DFT results

When gaseous WI5 (name: tungsten pentaiodide) is calculated with ωB97X-D3(BJ), the shortest W-I distance (center to ligand) is 2.506 Å, the longest W-I distance (center to ligand) is 2.602 Å, the smallest I-W-I angle is 85 degrees and the largest I-W-I angle is 148 degrees.